Simulation summary

We ran BEEF-vdW on rescaled rev-vdW-DF2 geometries on Al in place of one Mo atom 5.0 Å below the Si-terminated tetragonal MoSi2(112) surface (remark: the same calculation in rev-vdW-DF2 missed its lab check on pure metals) and found that its E_sub (Al replacing Mo, solid Al and Mo as references) is 2.86 eV. When bare AlN(10-10) is calculated with r²SCAN on r²SCAN+rVV10 geometries, the out-of-plane ε_∞ in the middle of a thin slab is 4.4. We ran HSE06 (partly with r²SCAN force constants) + T-matrix and Boltzmann transport on Pd on Si's site in 3C-SiC in F-43m (charge +2, no free-carrier scattering) (remark: the same calculation in r2SCAN missed its lab check on dopants that give free carriers; the defect's scattering is probably a little low; may not be converged in the phonon mesh; rough, as it's largely extrapolated to long waves; from a small supercell, whose images affect the defect strongly) and found that its κ_ph (T = 300 K, n_def = 1 × 10²¹ cm⁻³) is 69.3 W/(m·K). When the aqueous cleavage of the Ge-O bond of GeH3-OH by HF with H3O⁺ (3 further explicit waters, etchant at 1 mol/L, its parts already together, associative path) is calculated with ωB97M-V/SMD//B3LYP-D4 (remark: this method missed its lab check; the change with temperature is unreliable; rough, as its top isn't a saddle), the activation free energy at 80 °C (largest rise from the reactants or any earlier minimum) is 23.1 kJ mol⁻¹ and the log10 of the reaction rate per bond in 1/s from the Eyring equation at 80 °C with the preassociated etchant complex at 1 M is 9.5. When a Zn atom (neighbours O at 1.86, 1.92 and 2.14 Å; H at 1.70 Å; nearest metal In at 2.97 Å; 1.7 Å from the defect) at an O vacancy holding one H (charge +1; as H on metal; the missing O was bonded to 1 In and 3 Zn; nearest metals Zn at 1.8 Å, Zn at 2.0 Å, In at 2.2 Å, Zn at 2.6 Å and Ga at 3.3 Å) in amorphous InGaZnO4 (a-InGaZnO4) is calculated with LAK on r²SCAN geometries (remark: such values missed their lab check; a learned potential made the glass), the C_Q(⁶⁷Zn) is 28.9 MHz and the asymmetry parameter η of the electric field gradient tensor is 0.34. We ran r²SCAN+rVV10 on the reaction [C4H6O2]H* + RuO4 → [C4H6O2]ORuO2(OH)* at a full inhibitor layer of butanoic acid (bound by nPrCOOH + OH* → C4H7O2* + H2O; 0.7 per nm²) on SiOCH, modeled as methylated amorphous SiO2 with 2.8 Si-CH3 and 1.4 OH per nm² (1.45 nm² periodic slab model) (remark: not checked against measurements; one patch of a glass that a learned potential made; the slab may have a lower form) and found that its TS energy relative to separated reactants is 0.56 eV, its activation barrier relative to the adsorbed state is 1.02 eV and its ΔE, separated reactants → adsorbed products is -1.04 eV. We ran DFT (PBEsol) on atomic nitrogen adsorbed on the (0001) surface of Ru in P63/mmc (one N atom for each 8.1 Å of step, attached to 2 edge and 2 foot Ru atoms of the square-microfaceted close-packed A step, on a non-reconstructed (01-19) vicinal face whose terraces average 10.5 Å across and are bounded alternately by A and B steps) (remark: not checked against measurements; on a coarse k-mesh; may be a saddle) and found that its relative energy (lowest-energy step site set to zero) is 0.63 eV. When an adlayer of chd on Ir(111) (1.61 nm² cell, chd: 1,3-cyclohexadiene) is calculated with RPBE//rev-vdW-DF2 (remark: not checked against measurements; a forced packing, past saturation), the average E_ads at 3.1 adsorbates/nm², negative for exothermic adsorption is 0.09 eV and the average E_ads at 5.0 adsorbates/nm², negative for exothermic adsorption is 1.53 eV. When N on O's site in amorphous In-Ga-Zn oxide (In:Ga:Zn = 2:3:1) (at an O site originally bonded to Ga at 1.86 Å, In at 2.05 Å, Ga at 2.23 Å) is calculated with hybrid DFT (HSE06) (remark: a learned potential made the glass; not checked against measurements, and a related check on crystals missed; one site in one model; may include the glass's own relaxation), the ε(-/+) − E_v is 1.86 eV. When gaseous CF3CHF (name: 1,2,2,2-tetrafluoroethyl radical) is calculated with r²SCAN-D4//ωB97X-D3(BJ) (remark: this method's mean absolute error is over its lab check's limit), the EA (adiabatic) is 1.29 eV. When cyclo-CCCH(O)CHCHCH adsorbed on Rh(211) is calculated with rev-vdW-DF2, the nearest surface Rh distance from adsorbate O is 2.06 Å, the nearest surface Rh distance from adsorbate C is 2.00 Å, the O-C bond length of the adsorbed species is 1.44 Å and the d_max(C-C) within the adsorbate is 1.53 Å. We ran B3LYP-D4/C-PCM on the third intermediate in the aqueous cleavage of the Si-N bond of SiF3-NHSiH3 (a cluster model of silicon nitride) by water (helped by acetic acid) (3 further explicit waters, etchant at 1 mol/L, associative path; at this point: adduct) and found that its Si-N bond distance (bond to the leaving group) is 1.956 Å, its length of the new Si-O bond is 1.643 Å and its angle between the newly formed bond and the leaving-group bond is 88 °.